First-principles data

With derived from HSE06, and from the study of self-trapping (r2SCAN, with the carrier's self-interaction removed), with any spin-orbit correction, we obtain for BaMoSiO₆ [#70] a calculated Eg (incl. any SOC shift) − small electron polaron level depth of 2.39 eV.

Calculations on t-ZrO₂ with derived from HSE06, and from the study of self-trapping (r2SCAN, with the carrier's self-interaction removed), with any spin-orbit correction yield a calculated Eg (incl. any SOC shift) − small electron polaron level depth of 4.80 eV.

Calculations on Ca₂V₂O₇ [#2] with derived from HSE06, and from the study of self-trapping (r2SCAN, with the carrier's self-interaction removed), with any spin-orbit correction yield a calculated Eg (incl. any SOC shift) − small electron polaron level depth of 2.76 eV.

Calculations on BaSnS₃ [#62] with derived from HSE06, and from the study of self-trapping (r2SCAN, with the carrier's self-interaction removed), with any spin-orbit correction yield a calculated Eg (incl. any SOC shift) − small electron polaron level depth of 1.24 eV.

With derived from HSE06, and from the study of self-trapping (r2SCAN, with the carrier's self-interaction removed), with any spin-orbit correction, we obtain for Na₂ThCl₆ [#136] a calculated Eg (incl. any SOC shift) − small electron polaron level depth of 4.36 eV.

With derived from HSE06, and from the study of self-trapping (r2SCAN, with the carrier's self-interaction removed), with any spin-orbit correction, we obtain for CrVO4-type InVO₄ a calculated Eg (incl. any SOC shift) − small electron polaron level depth of 3.30 eV.

Calculations on GeSiO₄ [#152] with derived from HSE06, and from the study of self-trapping (r2SCAN, with the carrier's self-interaction removed), with any spin-orbit correction yield a calculated Eg (incl. any SOC shift) − small electron polaron level depth of 3.81 eV.

With derived from HSE06, and from the study of self-trapping (r2SCAN, with the carrier's self-interaction removed), with any spin-orbit correction, we obtain for layered perovskite Ca₃Ti₂O₇ a calculated Eg (incl. any SOC shift) − small electron polaron level depth of 3.33 eV.

Calculations on Pb₄Zr₃TiO₁₂ [#1] with derived from HSE06, and from the study of self-trapping (r2SCAN, with the carrier's self-interaction removed), with any spin-orbit correction yield a calculated Eg (incl. any SOC shift) − small electron polaron level depth of 2.30 eV.

With derived from HSE06, and from the study of self-trapping (r2SCAN+rVV10, with the carrier's self-interaction removed), with any spin-orbit correction, we obtain for Y₃GaO₆ [#36] a calculated Eg (incl. any SOC shift) − small electron polaron level depth of 3.31 eV.

With derived from HSE06, and from the study of self-trapping (r2SCAN, with the carrier's self-interaction removed), with any spin-orbit correction, we obtain for Hf3TiSn4O12 [Pm] a calculated Eg (incl. any SOC shift) − small electron polaron level depth of 1.90 eV.